First-principles data

An O atom (in C2H6InO3; bonded to H and O; accepting 2 H bonds from O, donating an H bond to O) of the adsorbed product of the step O-InMe2* + O3 → O-InMe(CH2-OOOH)* (earlier: InMe3 binds at O-H and loses Me as CH4) on hydroxylated α-cristobalite SiO<sub>2</sub>(101) (single silanols, 4.9 OH/nm²) (coverage 0.61 per nm²) was studied in PBEsol ΔSCF on r²SCAN+rVV10 geometries (remark: not checked against measurements; the product may have lower forms), where its O 1s CLS vs. O-bonded O in gas-phase O<sub>3</sub> equals -3.03 eV.
An O atom (neighbours Ga at 1.85 Å (which has 4 O), In at 2.12 Å (5 O), In at 2.15 Å (5 O); 3.6 Å from the defect) at an O vacancy (charge 0; the missing O was bonded to 3 In and 1 Ga; nearest metals Ga at 1.4 Å, In at 1.9 Å, In at 2.2 Å, In at 2.6 Å and Ga at 3.4 Å) in am-InGaZnO<sub>4</sub> was studied in r²SCAN ΔSCF (remark: not checked against measurements; a learned potential made the glass), where its O 1s binding energy relative to the average for oxygen in the defect-free film equals -0.16 eV.
An O atom (bonded to 1 H at 1.00 Å and 3 Hf at 2.14 to 2.34 Å; bonded to the added H; 4.2 Å into the amorphous HfO2 from the interface) at interstitial H (charge +1; 4.7 Å into the amorphous HfO2 from the interface) in a stack of non-crystalline HfO<sub>2</sub> layer over a non-crystalline Al<sub>2</sub>O<sub>3</sub> underlayer was studied in HSE06 ΔSCF (remark: atoms' shifts narrowly missed their lab check; one small model of the interface), where its O 1s chemical shift relative to the same atom in the absence of the defect equals 1.92 eV.
An O atom (neighbours Ga at 1.83 Å (which has 4 O), Ga at 1.91 Å (5 O), In at 2.07 Å (6 O)) in amorphous In-Ga-Zn-O (In:Ga:Zn = 2:1:1) (defect-free, quenched sample 6) was studied in r²SCAN ΔSCF (remark: not checked against measurements; a learned potential made the glass), where its O 1s binding energy relative to the average for oxygen in the defect-free film equals 0.46 eV.